formula & symmetry & case & functional & remark & result \\
\hline
HfZrO4 & Pc & W on Hf's site next to Y on Hf's site, polar orthorhombic phase, Hf and Zr in alternate (001) planes, charge +1, atom: W with 7 O at 1.82 to 2.20 Å, part of the defect & PBEsol ΔSCF on r2SCAN geometries & such values missed their lab check, which had only other elements & W 4f XPS chemical shift vs. W on the Hf site (q = +2) -0.15 eV \\
a-HfO2 on monolayer WSe2 & - & W atom (bonded to 1 H at 2.05 Å and 5 Se at 2.50 to 2.53 Å; bonded to the added H; 3.1 Å into the monolayer WSe2 from the other interface) at a Se vacancy with added 2 H (charge +2; 1.3 Å into the monolayer WSe2 from the interface) in a stack & PBEsol ΔSCF on HSE06+D3(BJ) geometries & atoms' shifts narrowly missed their lab check; one small model of the interface & chemical shift of the W 4f line relative to its mean in defect-free monolayer WSe2 0.61 eV; initial-state part of the W 4f shift (relative to the mean line inside the monolayer WSe2 without the defect) 0.68 eV; final-state (screening) part of the W 4f shift (relative to the mean line inside the monolayer WSe2 without the defect) -0.07 eV \\
tungstenite (tungsten disulfide) & P63/mmc & titanium-on-tungsten substitution, 2H polytype, at the measured lattice, charge 0, atom: W with 6 S at 2.39 to 2.40 Å, 3.2 Å from the defect & r2SCAN ΔSCF & such values missed their lab check, which had only other elements & ΔEB(W 4f) relative to the perfect crystal -0.33 eV; W 4f initial-state CLS vs. defect-free bulk -0.24 eV; final-state term of the W 4f CLS (referenced to the defect-free bulk) -0.09 eV \\
amorphous SiO2 sandwiched between W(110) electrodes with 1.8 additional O atoms/nm² & - & W atom (bonded to 1 O at 2.16 Å and 8 W at 2.63 to 3.20 Å; 3.2 Å from the defect's centre; in the electrode's outer plane) at a W vacancy (in the electrode's outer plane) in a stack & LAK ΔSCF on r2SCAN geometries & atoms' shifts narrowly missed their lab check; one small model of the interface; the stack has a lower, rebuilt form & EB(W 4f, with defect) − EB(W 4f, same atom without defect) -0.18 eV \\
metal-insulator-metal stack (monoclinic HfO2(010), W(110) electrodes, O excess of 5.6 atoms/nm²) & - & W atom (bonded to 1 O at 2.04 Å and 10 W at 2.71 to 3.18 Å; bonded to the added O; 4.4 Å into the electrode from the electrode's other outer plane) at interstitial O (3.5 Å into the electrode from the electrode's outer plane) in a stack & LAK ΔSCF on r2SCAN geometries & atoms' shifts narrowly missed their lab check; one small model of the interface & EB(W 4f, with defect) − EB(W 4f, same atom without defect) 0.20 eV \\